Within r²SCAN+rVV10, a single Rh adatom on bare β-Si3N4(0001) (remark: this method missed its lab check on metal adatoms; the surface is metastable, as it has a lower form) is found to have an adsorption energy referenced to the isolated gas-phase atom (negative if bound) of -5.043 eV.
an isolated Ru adatom on 1 ML pseudomorphic Ag/Ru(0001) was studied in RPBE (remark: the same calculation in r2SCAN+rVV10 missed its lab check on metal adatoms; the added element's arrangement is assumed), where its adsorption energy referenced to the isolated gas-phase atom (negative if bound) equals -2.159 eV.
Within r²SCAN+rVV10, a single W adatom on Cu(100) with both in-plane lattice constants reduced by 1.5% (remark: this method missed its lab check on metal adatoms; functionals disagree on its spin) is found to have an adsorption energy referenced to the isolated gas-phase atom (negative if bound) of -3.524 eV.
Within r²SCAN+rVV10, an isolated Ge atom on a single MoS2 layer (remark: not checked against measurements; functionals disagree on its spin) is found to have an adsorption energy referenced to the isolated gas-phase atom (negative if bound) of -1.347 eV.
Within RPBE, a single W adatom on one layer of pseudomorphic Nb on Ta(110) (remark: the same calculation in r2SCAN+rVV10 missed its lab check on metal adatoms; the added element's arrangement is assumed) is found to have an adsorption energy referenced to the isolated gas-phase atom (negative if bound) of -5.562 eV.
Within RPBE, one adsorbed Ta atom on an Pt(111) substrate (remark: the same calculation in r2SCAN+rVV10 missed its lab check on metal adatoms) is found to have an adsorption energy referenced to the isolated gas-phase atom (negative if bound) of -7.456 eV.
Within rev-vdW-DF2, a single tantalum adatom on the (111) surface of TiN with a full monolayer of oxygen where the next nitrogen layer would be (remark: the same calculation in r2SCAN+rVV10 missed its lab check on metal adatoms; an idealized termination) is found to have an adsorption energy referenced to the isolated gas-phase atom (negative if bound) of -6.240 eV.
Within r²SCAN+rVV10, a single aluminum adatom on the silicon (100)-(2×1) surface with one chlorine atom bonded to every dimer atom (remark: this method missed its lab check on metal adatoms; a lower site between the capping atoms may have been missed; may depend on the cell and k-mesh) is found to have an adsorption energy referenced to the isolated gas-phase atom (negative if bound) of -1.709 eV.